Computed values

| formula | case | theory | remark | reaction enthalpy at 298 K [eV] |
|---|---|---|---|---|
| reaction RuOF4(g) + 4/3 BH3(g) → Ru(s) + 4/3 BF3(g) + H2(g) + H2O(g) | - | CCSD(T) with measured sublimation enthalpies | - | -12.12 |
| reaction MoO2(acac)2(g) + 1/3 HCOOH(g) → Mo(s) + 11/3 CH3CHO(g) + 3 CO(g) | acac: acetylacetonate | ωB97M(2) with measured sublimation enthalpies | the same calculation in ωB97M-V missed its lab check | 4.55 |
| reaction Rh(EtCp)(CO)2(g) → Rh(s) + 19/20 cyclo[C(CHCH3)CHCHCHCH](g) + 2 CO(g) + 7/20 CH4(g) | - | CCSD(T) with measured sublimation enthalpies | - | 1.48 |
| Ni(CH<sub>2</sub>CHCH<sub>2</sub>)<sub>2</sub>(g) + 2 SiH<sub>3</sub>N(CH<sub>3</sub>)<sub>2</sub>(g) → NiSi<sub>2</sub>(s) + 2 CH<sub>3</sub>CHCH<sub>2</sub>(g) + 2 CH<sub>3</sub>NCH<sub>2</sub>(g) + 3 H<sub>2</sub>(g) | - | CCSD(T) with measured sublimation enthalpies and rev-vdW-DF2's formation energy of the solid | - | -0.28 |
| the reaction Ir(CH2CHCHCH2)Cp(g) + 18 HCOOH(g) → Ir(s) + 27 CO(g) + 29/2 H2(g) + 9 H2O(g) | - | CCSD(T) with measured sublimation enthalpies | - | 13.68 |
| reaction Ni(PF3)4(g) + 1/2 [AlI3]2(g) + 3/2 H2(g) → NiAl(s) + 4 PF3(g) + 3 HI(g) | - | ωB97M(2) with measured sublimation enthalpies and rev-vdW-DF2's formation energy of the solid | the same calculation in ωB97M-V missed its lab check | 5.84 |